Simulation summary

Formula, Space group, Case, Theory, ¹⁷O isotropic hyperfine coupling constant [MHz], ¹⁷O dipolar hyperfine coupling T (A∥ = a_iso + 2T) [MHz], Electric quadrupole interaction constant eQV_zz/h of O-17 [MHz], Spin-up minus spin-down electron count in the atom's Voronoi cell [electrons]
monoclinic HfO2, P21/c, "In on Hf's site next to Ta on Hf's site, charge +1, spin 1/2, about C1 symmetry, nucleus: O with 2 Hf at 2.14 to 2.23 Å and 1 In at 2.20 Å, with the most spin", DD-PBE0 on HSE06 geometries, -44.1, -122, -13.8, 0.820